1. intermetallic MgAu₈ in P3̄1m, no. 162: DFT (r2SCAN) density ρ 16.92 g/cm^3, signed distance to the hull of all other phases (positive above) 10 meV atom⁻¹, cohesive energy Ec 3.41 eV per atom, electronic density of states at the Fermi level N(EF) 0.27 per eV per atom
2. −0.5% strained surface of F–Si–Si(O)(O)–H dimers: DFT-PBE destabilization energy from strain and crowding 1.07 eV per dimer, IE 5.23 eV
3. barium copper iron oxide Ba₂CuFeO₅ in Pmmm, no. 47: r²SCAN+U heat of formation -2.07 eV per atom
4. germanium grown at 700 °C with gallium and tin doping concentrations of 10^20.05 and 10^20 cm⁻³: HSE (25% exact exchange in Si, 33% in Ge) acceptor level above the valence band maximum 0.00983 eV
5. lithium zinc hafnium oxide Li₂ZnHfO₄ in P2/c, no. 13: hybrid DFT (HSE06) calculated band gap 6.03 eV
6. parascandolaite (KMgF₃): DFT (LDA) calculated band gap 7.44 eV
7. alpha-SnSe: r²SCAN+rVV10 density ρ 6.04 g/cm^3, signed distance to the hull of all other phases (positive above) -92 meV atom⁻¹, cohesive energy Ec 3.56 eV per atom; vs measured: density = 6.18 g/cm³ (orthorhombic), cohesive energy = 619 kJ/mol (heats of formation)
8. molybdenum aluminum germanide MoAlGe in Fdd2, no. 43: DFT (r2SCAN) heat of formation -0.26 eV per atom
9. Si: silicon with 3 C and 2 N added, structure 0bda83: PBEsol energy relative to the starting structure -4.62 eV
10. intermetallic ThTl₃ in Pm3̄m, no. 221, (110) face: DFT (r2SCAN) vacuum work function 3.75 eV
11. intermetallic ThPd₂Al₃ in P6/mmm, no. 191: r²SCAN+rVV10 average volume per atom 18.0 Å³/atom
12. orthorhombic Sb₂Se₃ in Pnma, no. 62: r²SCAN+rVV10 calculated band gap 1.11 eV; vs measured: band gap = 1.2 eV (orthorhombic, 0 K, approximate)